Computed values

Calculations on Au5Zn2In (Cmmm) with DFT (r2SCAN) yield an unscreened Drude ħω_p of 6.85 eV, a minimum unscreened ħω_p over polarizations of 6.51 eV, a Q_LSP (−ε′/ε″) at 633 nm of 1.0, a solar absorptance of an opaque sample of 23 %, a luminous transmittance of a 10 nm thick film of 24 % and a hyperbolic spectral bandwidth Δ(ħω) of 0.00 eV.
Calculations on tetragonal In2MgY (P4/mmm) with DFT (r2SCAN) yield an unscreened Drude ħω_p of 5.12 eV, an energy of the lowest plasmon mode of 12.35 eV, a Q_LSP (−ε′/ε″) at 633 nm of 0.22, a solar absorptance of an opaque sample of 37 %, a luminous transmittance of a 10 nm thick film of 15 % and a hyperbolic spectral bandwidth Δ(ħω) of 0.00 eV.